Compound	Space group	System	Method	Result	observed
LiMnN2	I-42d	-	r²SCAN	ρ 3.50 g/cc; E_compound − E_competing phases 141 meV/atom; cohesive energy per atom 4.00 eV/atom	-
hexagonal Ir2Ba3O9	P63/mmc, No. 194	-	HSE06	calculated bandgap 2.25 eV	-
tetragonal Nb2TiO3	P4/mmm, No. 123	gap: HSE06, wavelength: 430, period: 100, width: 30, height: 150	r²SCAN+U, with independent particles	thin-film refractive index (n) at λ = 430 nm 2.11; k (film, λ = 430 nm) 2.37	-
tetragonal AlAgGe2P4	I-42m, No. 121	-	HSE06+D3	calculated bandgap 0.84 eV	-
orthorhombic Al2GaScO6	Pna21, No. 33	-	G0W0 with spin-orbit coupling	calculated bandgap 6.99 eV	-
Cd	Fm-3m	-	r²SCAN+rVV10	ρ 8.83 g/cc; cohesive energy per atom 1.31 eV/atom; density of states at the Fermi level 0.337 per eV per atom	Cd (P63/mmc): cohesive energy 1.16 eV per atom (sublimation energy); Cd (distorted hexagonal, P63/mmc): density 8.65 g/cm³
rhombohedral NiCo2Fe3Si2	R3m, No. 160	-	r²SCAN	ρ 7.51 g/cc; E_compound − E_competing phases 25 meV/atom; cohesive energy per atom 5.03 eV/atom; density of states at the Fermi level 0.55 per eV per atom	-
trigonal Ni2CoMn3	P-3m1, No. 164	(11-20) facet	r²SCAN	work function 4.45 eV	-